HSE run on (001)-oriented AuCuSeS₃ surface [No. 11], 15.3 Å thick layer finished: average nearest-neighbor distance = 2.215 Å, distance between the top and bottom atomic planes of the slab = 13.27 Å, shortest interatomic contact = 2.059 Å
HSE run on (110)-oriented In₂GeS surface [No. 122], 8.5 Å thick layer finished: average nearest-neighbor distance = 2.585 Å, distance between the top and bottom atomic planes of the slab = 7.484 Å, shortest interatomic contact = 2.547 Å
r²SCAN run on IrRhNi2 [I-4m2], (100) surface, 7.2 Å film finished: average nearest-neighbor distance = 2.505 Å, distance between the top and bottom atomic planes of the slab = 5.340 Å, shortest interatomic contact = 2.469 Å
HSE run on (010)-oriented SrCoTeO₅ surface [No. 15], 9.4 Å thick layer finished: average nearest-neighbor distance = 1.931 Å, distance between the top and bottom atomic planes of the slab = 8.158 Å, shortest interatomic contact = 1.742 Å
r2SCAN+rVV10 run on GeSe (germanium selenide) [No. 166], free-standing 2D crystal, 2L finished: average nearest-neighbor distance = 2.544 Å, thickness excluding van der Waals radii = 4.615 Å, average interlayer spacing = 3.275 Å
r²SCAN run on (001)-oriented MnNi₂ surface [No. 141], 10.8 Å thick layer finished: average nearest-neighbor distance = 2.461 Å, distance between the top and bottom atomic planes of the slab = 9.175 Å, shortest interatomic contact = 2.417 Å
r²SCAN run on CuCN₂ (copper carbodiimide) [No. 63], (100) surface plane, 5.9 Å thick layer finished: average nearest-neighbor distance = 1.418 Å, distance between the top and bottom atomic planes of the slab = 4.566 Å, shortest interatomic contact = 1.225 Å
GGA-PBEsol run on Li₂SnO₃ (lithium stannate) [No. 36], (100) surface plane, 10.1 Å thick layer finished: average nearest-neighbor distance = 1.912 Å, distance between the top and bottom atomic planes of the slab = 8.437 Å, shortest interatomic contact = 1.847 Å
r²SCAN run on TiPdZnAl [F-43m], (110) surface, 6.5 Å film finished: average nearest-neighbor distance = 2.585 Å, distance between the top and bottom atomic planes of the slab = 5.163 Å, shortest interatomic contact = 2.528 Å
HSE run on (010)-oriented Mg₂CdS₂Se surface [No. 36], 3.6 Å thick layer finished: average nearest-neighbor distance = 2.400 Å, distance between the top and bottom atomic planes of the slab = 2.220 Å, shortest interatomic contact = 2.357 Å
r²SCAN run on (100)-oriented Ti₃Ru₄Al surface [No. 139], 8.6 Å thick layer finished: average nearest-neighbor distance = 2.550 Å, distance between the top and bottom atomic planes of the slab = 6.444 Å, shortest interatomic contact = 2.509 Å
GGA-PBEsol run on Sc₆CN₂, thin (100)-oriented layer, approximately 14 Å thick, indexed in the ordered unit cell, with Ga on the outermost Sc sites finished: average nearest-neighbor distance = 2.104 Å, thickness excluding van der Waals radii = 11.47 Å, first-neighbor distance from a substitutional site to the film's host atoms = 1.949 Å
r²SCAN run on (001)-oriented Ag₄Cu₃ surface [No. 12], 15.1 Å thick layer finished: average nearest-neighbor distance = 2.584 Å, distance between the top and bottom atomic planes of the slab = 13.46 Å, shortest interatomic contact = 2.477 Å
GGA-PBEsol run on NiAgCu2 [R-3m], (11-20) surface, 6.6 Å film finished: average nearest-neighbor distance = 2.441 Å, distance between the top and bottom atomic planes of the slab = 5.762 Å, shortest interatomic contact = 2.286 Å
HSE run on (001)-oriented LiGaSi₂O₆ surface [No. 15], 5.0 Å thick layer finished: average nearest-neighbor distance = 1.663 Å, distance between the top and bottom atomic planes of the slab = 5.146 Å, shortest interatomic contact = 1.563 Å
r²SCAN run on (110)-oriented TiNbMoAl surface [No. 99], 6.9 Å thick layer finished: average nearest-neighbor distance = 2.702 Å, distance between the top and bottom atomic planes of the slab = 4.758 Å, shortest interatomic contact = 2.625 Å